Computed values

At the HSE level, Fr3CsBr4Cl4 (Amm2, #38) shows a bulk modulus of 7 GPa.

At the PBEsol+SOC level, NaFeO6Br (P312) shows a largest spin moment on one atom of 1.663 μB and a largest orbital moment on one atom, in size of 0.005 μB.

At the MACE-MPA-0 (machine-learned potential) level, Ti2Sn2O7 (C2/m, #12) shows a shear modulus (Hill average) of 25.56 GPa, a Young's modulus (Hill average) of 63.40 GPa, a Poisson's ratio (Hill average) of 0.240, a longitudinal speed of sound in a polycrystal of 4.114 km/s, a transverse speed of sound in a polycrystal of 2.405 km/s and an elastic Debye temperature of 320.5 K.

At the SevenNet-0+D3(BJ) (machine-learned potential) level, SiSbH (P3m1, #156) shows a bulk modulus of 26 GPa.

According to r2SCAN+SOC, AuGa2AlSb4 (C2/m, #12) has a formation energy of 0.1 eV per atom.

At the LDA level, half-Heusler TiIrAs (biaxially strained by +1% in the (001) plane) shows an energy relative to the unstrained cell of 1.969 meV/atom and a mean in-plane stress, positive in tension of 2.189 GPa.

According to GGA-PBEsol, Ba2Sn3O8 (C2/m) (-1.5% biaxial strain in the (001) plane) has a volume of 16 Å³ per atom.

According to r²SCAN, NaBiS2 (R-3m, #166) (in the NaBiSe2 lattice) has a lowest optical phonon at the zone centre (negative if imaginary) of 22.71 cm⁻¹, a mean electronic relative permittivity of 7.449 and a long-wavelength refractive index (mean over directions) of 2.729.

According to HSE, ZrRh2Cu (P4/mmm, #123) has a calculated band gap of 0.0 eV.

According to RPA@r2SCAN, Sc2TeSe (R-3m, #166) has an energy relative to the P63/mmc structure of 56.82 meV/atom.

At the r²SCAN level, Ba3Sr2N2S2 (Cm, #8) (remark: doubtful) shows a mean electronic relative permittivity of 5.556 and a long-wavelength refractive index (mean over directions) of 2.357.

According to GGA-PBEsol, Ag2SnSTe2 (Cmc21, #36) (remark: without LO-TO splitting) has a highest zone-center phonon frequency of 273 cm⁻¹.